Calculated properties

At the DFT (r2SCAN) level, Gd4N2Se3 (space group C2/m) shows a main component V_zz of the EFG tensor at N of -1.97 ×10²¹ V/m², a N-site field-gradient asymmetry parameter of 0.27, a modulus of the nitrogen nuclear quadrupole coupling e²Qq/h of 0.976 MHz and a frequency of the uppermost N NQR line of 0.799 MHz.